| Formula | Space group | System | Theory | Result |
|---|---|---|---|---|
| Sc4In3N7 | R3m | - | DFT-PBEsol | static dielectric constant ε0 44.3 |
| ordered HgSe₀.₇₅Te₀.₂₅ | R3m | +2.4% (112̄0) biaxial strain, out-of-plane dimension fixed | DFT-HSE06 | ΔE vs. the undeformed cell 11.37 meV/atom; average in-plane normal stress (+ tensile, − compressive) 2.352 GPa |